Cu₂AcPbF₈ in I4̄ by r2SCAN+U → theoretical band gap with SOC 0.00 eV
SrBa₂SbO₆ in Fm3̄m by r2SCAN → theoretical band gap with SOC 0.00 eV
Bi₁₄Cd₈Ba₁₁ in C2/m by HSE06 → theoretical band gap with SOC 0.00 eV
CaAgSb2 in P4/nmm by r2SCAN+rVV10 → theoretical band gap with SOC 0.00 eV